First-principles data

Calculations on the band of the Si-O stretch of OH bonded to Si (mixed with the bend of OH bonded to Si; motion of the slab's own bonds; the highest in wavenumber of 3 such; one mode per cell) at the reacting site after the step O-HfBr3* + H → O-HfBr2* + HBr (earlier: HfBr4 binds at O-H and loses Br as HBr) on hydroxylated α-cristobalite SiO₂(101) (single silanols, 4.9 OH/nm²) (in-plane cell area of 1.6 nm²) with PBEsol (remark: not checked against measurements; the product may have lower forms) yield an infrared intensity (per cell, field normal to the surface) of 5.4 km/mol.